Calculated properties

Ta₃Nb₅N₈ [P3m1] (-1.6% (0001) biaxial strain) was studied in PBEsol, where its volume per atom equals 10.4 Å³/atom.